Calculated properties

Task: estimate the sX-LDA result for SrPdAs in P-6m2 (remark: doubtful: the average over energy may be far from the value at the Fermi level itself, and can even change the other way).
Answer: DOS near EF (about ±0.2 eV) 0.412 states/eV per atom

Q: What does DFT-LDA give for Nb2SnSe6 in C2/m?
A: The DOS near EF (about ±0.2 eV) is 0.497 states/eV per atom.

Task: estimate the r2SCAN meta-GGA result for hexagonal VB2 (biaxial ε∥ = -1.6%, (0001) plane).
Answer: DOS near EF (about ±0.2 eV) 0.383 states/eV per atom, Fermi-surface average of vF 5.116 10⁵ m/s, strain energy per atom 10.08 meV per atom and mean biaxial stress (tension positive) -13.28 GPa

Task: estimate the DFT (PBEsol) result for Zr2Si in I4/mcm (+2.4% axial strain in the [110] direction).
Answer: DOS near EF (about ±0.2 eV) 0.526 states/eV per atom, strain energy per atom 6.331 meV per atom and uniaxial stress (tension positive) 4.707 GPa